- Au2RuO3 (space group P21/c): DFT (r2SCAN) net magnetic moment μ 0.00 μB per atom
- trigermanium tetranitride (Ge₃N₄) (space group I-42m): DFT (r2SCAN) net magnetic moment μ 0.00 μB per atom
- Ta3WMo (space group C2/m): DFT (r2SCAN) net magnetic moment μ 0.00 μB per atom
- ScTi₃N₅ (space group Cmcm): r²SCAN+rVV10 net magnetic moment μ 0.00 μB per atom
- RaRhCuH₆ (space group P-6m2): DFT (r2SCAN) net magnetic moment μ 0.00 μB per atom
- (NH₄)₃NaLiAl₇TiF₃₀ (space group P1): hybrid DFT (HSE06) net magnetic moment μ 0.00 μB per atom
- CrFe3As3 (space group Cc): r²SCAN+rVV10 (remark: the magnetic order is undecided) net magnetic moment μ 0.00 μB per atom
- TiTeF₈ (space group P2₁/m): r²SCAN+rVV10 net magnetic moment μ 0.00 μB per atom
- MnFeO3 (space group Cc): r²SCAN+U net magnetic moment μ 0.00 μB per atom
- Ag2Mg2O3 (space group I41/amd): r²SCAN+rVV10 net magnetic moment μ 0.00 μB per atom
- Ba₂SmMgN₃ (space group P2₁/m): DFT (r2SCAN) (remark: 4f moments left out) net magnetic moment μ 0.00 μB per atom
- Cu₄Fe₂O₅ (space group C2): r²SCAN+U net magnetic moment μ 0.00 μB per atom
- Au₅Ge₂As₃ (space group Pnma): r²SCAN+rVV10 net magnetic moment μ 0.00 μB per atom
- NiTiTe₄ (space group P4/nbm): r²SCAN+rVV10 (remark: the magnetic order is undecided) net magnetic moment μ 0.01 μB per atom
- Ga₂Ge₇ (space group Pmna): DFT (r2SCAN) net magnetic moment μ 0.00 μB per atom
- HgCdO₂ (space group R-3m): r²SCAN+rVV10 net magnetic moment μ 0.00 μB per atom